## AlTi₂HfN (space group Cmcm, orthorhombic), neutral B interstitial (Bᵢ), 30-atom supercell, referenced to the pure elements
vdW-DF3-opt2 results
remark: doubtful: it includes the strain energy of another functional's geometry
formation energy E_f: 0.65 eV

## Ca4Cu3Zn (space group Pmm2), neutral Zn vacancy, 32-atom cell, from the pure elements
DFT (r2SCAN) results
formation energy E_f: 0.93 eV

## In₅MgSe₈ (space group I4̄m2, tetragonal), neutral N interstitial (Nᵢ), 28-atom supercell, referenced to the pure elements
DFT (LDA) results
remark: doubtful: it includes the strain energy of another functional's geometry
formation energy E_f: 1.75 eV

## MoSiC₂ (space group R3m, rhombohedral), neutral missing Mo atom (VMo) (site 1 of 2), 32-atom supercell, referenced to the pure elements
DFT (PBEsol) results
formation energy E_f: 3.33 eV

## ordered Sc₀.₃₇₅In₀.₂₅Al₀.₃₇₅N (space group P3m1, trigonal), neutral missing N atom (VN) (next to 3 Al and 1 In), 48-atom supercell, referenced to the pure elements
hybrid DFT (HSE06) results
remark: doubtful: it includes the strain energy of another functional's geometry
formation energy E_f: 4.24 eV

## ordered Sc₂Hf₀.₅Ti₀.₅O₅ (space group Cm, monoclinic), neutral missing Sc atom (VSc) (site 3 of 4), 48-atom supercell, referenced to the pure elements
DFT (PBEsol) results
formation energy E_f: 14.29 eV

## AgNi₆S₈ (space group R3̄, rhombohedral), neutral missing S atom (VS) (next to 4 Ni), 30-atom supercell, referenced to the pure elements
r2SCAN+rVV10 results
remark: doubtful: it includes the strain energy of another functional's geometry
formation energy E_f: 1.13 eV

## NbHf₂TiO₈ (space group Cmm2, orthorhombic), neutral Nb antisite on the Hf site (NbHf) (site 1 of 2), 24-atom supercell, referenced to the pure elements
hybrid DFT (HSE06) results
remark: doubtful: it includes the strain energy of another functional's geometry
formation energy E_f: 2.99 eV

## SnAu₈Ca₂ (space group P1̄, triclinic), neutral missing Ca atom (VCa), 33-atom supercell, referenced to the pure elements
hybrid DFT (HSE06) results
remark: doubtful: it includes the strain energy of another functional's geometry
formation energy E_f: 2.83 eV

## AlRh₂Mg (space group P4/mmm, tetragonal), neutral Mg antisite on the Al site (MgAl), 32-atom supercell, referenced to the pure elements
hybrid DFT (HSE06) results
remark: doubtful: it includes the strain energy of another functional's geometry
formation energy E_f: 1.72 eV

## TiFe3Al2 (space group P4/mmm), neutral Al vacancy, 24-atom cell, from the pure elements
DFT (PBEsol) results
formation energy E_f: 3.74 eV

## ordered GaP₀.₆₂₅Sb₀.₃₇₅ (space group R3, rhombohedral), neutral missing P atom (VP) (site 2 of 3), 32-atom supercell, referenced to the pure elements
r2SCAN+SOC results
remark: doubtful: it includes the strain energy of another functional's geometry
formation energy E_f: 1.56 eV

## Rh₂MnTi₃ (space group P4/mmm, tetragonal), neutral Ti antisite on the Mn site (TiMn), 24-atom supercell, referenced to the pure elements
DFT (r2SCAN) results
formation energy E_f: 1.02 eV

## LaRu2GeSi (space group I4mm), neutral La vacancy, 25-atom cell, from the pure elements
r2SCAN+SOC results
remark: doubtful: it includes the strain energy of another functional's geometry
formation energy E_f: 5.03 eV

## Ga₃In₄As₇ (space group P1, triclinic), neutral missing As atom (VAs) (site 2 of 7), 28-atom supercell, referenced to the pure elements
hybrid DFT (HSE06) results
remark: doubtful: it includes the strain energy of another functional's geometry
formation energy E_f: 3.26 eV

## Sc2Te3 (space group P-1), neutral Te vacancy (5-fold site), 30-atom cell, Te-rich
DFT (r2SCAN) results
formation energy E_f: 3.83 eV

## SrCsF₃ (space group P4/mbm, tetragonal), neutral missing Sr atom (VSr), 30-atom supercell, referenced to the pure elements
DFT (PBEsol) results
formation energy E_f: 13.21 eV

## PdCs₃H₅ (space group P4/mbm, tetragonal), neutral missing H atom (VH) (1-fold site), 36-atom supercell, referenced to the pure elements
DFT (r2SCAN) results
formation energy E_f: 1.17 eV

## BiBa₂ (space group I4/mmm, tetragonal), neutral missing Bi atom (VBi), Bi-rich case, periodic cell with 30 atoms
MS-PBEl results
remark: doubtful: it includes the strain energy of another functional's geometry
formation energy E_f: 3.23 eV

## rhombohedral Po, neutral Po vacancy (VPo), 32-atom supercell, referenced to the pure elements
DFT (r2SCAN) results
remark: doubtful: it includes the strain energy of another functional's geometry
formation energy E_f: 0.40 eV

## Cu₄Ca₂Si₃P (space group P4mm, tetragonal), neutral Cu antisite on the Si site (CuSi) (site 3 of 3), 40-atom supercell, referenced to the pure elements
hybrid DFT (HSE06) results
remark: doubtful: it includes the strain energy of another functional's geometry
formation energy E_f: 0.86 eV

## Sr2Zn4Ga3Ge (space group C222), neutral Ge-on-Ga antisite (4-fold site), 30-atom cell, from the pure elements
PET-MAD-S 1.6 (machine-learned potential) results
formation energy E_f: 0.14 eV

## BiInMg₁₄ (space group P6̄m2, hexagonal), neutral missing Mg atom (VMg) (next to 2 In and 10 Mg), 48-atom supercell, referenced to the pure elements
DFT (PBEsol) results
formation energy E_f: 0.63 eV

## Sn5Ge3Si4 (space group P1), neutral Si vacancy (next to 1 Si and 3 Sn), 24-atom cell, from the pure elements
PET-OMAD-S (machine-learned potential) results
formation energy E_f: 1.25 eV